DFT results

Formula & Space group & Case & Functional & Remark & Result & measured \\
\hline
Li$_8$Be$_4$SnGe$_3$ & P$\bar{4}$3m & - & HSE06 & - & ρ$_{calc}$ 3.475 g/cm3; mean nearest-neighbour distance 2.516 Å; length of lattice vector a 5.892 Å; mean bond length at the Sn site for 8-fold coordination 2.616 Å; mean bond length at the Ge site for 8-fold coordination 2.531 Å & - \\
Ta4WMn5 & P4/mmm & (110) surface, 8.5 Å film & PBEsol & - & N(E) within ~0.2 eV of E$_F$ 0.999 states/eV per atom & - \\
Na$_2$FeSe$_2$ & Ibam & - & r2SCAN+rVV10 & not the ground state & calculated widest band gap in the vicinity of the Fermi level 1.161 eV; calculated energy separation between the highest filled and lowest empty states 1.161 eV & - \\
Ca4Al2N & - & (110) film, about 8 Å thick (on the ordered crystal's own axes), with Ba for the outermost Ca & HSE12s & - & E$_{vac}$ − E$_F$ 2.22 eV & - \\
scheelite-type strontium molybdate(VI) & I4$_1$/a & vanadium incorporated on the strontium sublattice, 1 in 8 & r2SCAN & doubtful: two programs disagree under PBEsol & largest atomic spin magnetic moment 2.310 μ_B & - \\
Hf$_2$IrNi$_3$Si$_4$ & P$\bar{4}$m2 & point defect $\mathrm{Al_{Ni}}$ (8-fold site), 1 in 12 & optB88-vdW & - & N(E) within ~0.4 eV of E$_F$ 0.368 states/eV per atom & - \\
TaW$_3$Se$_5$Te$_3$ & P3m1 & point defect $\mathrm{As_{Se}}$ (site 1 of 5), 1 in 15 & rMS-RPBEl & doubtful: it includes the strain energy of another functional's geometry & substitution energy E$_{sub}$ 1.29 eV & - \\
Au$_5$Ag$_6$Ga & - & (001) thin film, about 12 Å thick ({110} on the underlying tetragonal axes), with In for the outermost Ag & BEEF-vdW & doubtful & N(E) within ~0.2 eV of E$_F$ 0.365 states/eV per atom & - \\
Sc$_2$SbSe & Pmmn & - & PET-MAD-S 1.6 (machine-learned potential) & - & atomic volume 23.4 Å^3/atom & - \\
YAu$_2$In & - & (110) thin film, about 7 Å thick, with Hg for the outermost Au & HSE06 & - & calculated energy gap 0.00 eV & - \\
CuAu3 & P63/mmc & - & r2SCAN & - & calculated energy gap 0.00 eV & CuAu3 (ordered L1_2, Pm-3m): band gap 0 eV (metallic, no gap) \\
Co$_3$RhAs$_4$S$_4$ & R3 & - & HSE06 & - & lowest photon energy hν with α ≥ 10 μm⁻¹ 2.370 eV; reflectivity at 589 nm 39.69 %; refractive index n (λ = 589 nm) 4.405; 589 nm extinction coefficient 0.049; refractive index n (λ = 193 nm) 2.121; 193 nm extinction coefficient 2.507 & - \\
YPdGe$_2$ & Cmcm & - & PBEsol & - & lowest zone-centre optic mode frequency (negative when imaginary) 43.36 cm-1 & - \\
ZrTi$_2$N$_4$ & Cmcm & - & GFN1-xTB (tight binding) & - & atomic volume 9.2 Å^3/atom & - \\
YScRuAg(110) surface & P4mm & 4.7 Å film & TASK & - & E$_{vac}$ − E$_F$ 2.94 eV & - \\
Ni$_6$SiS$_2$ & I4mm & - & PBEsol & - & N(E) within ~0.4 eV of E$_F$ 0.624 states/eV per atom & - \\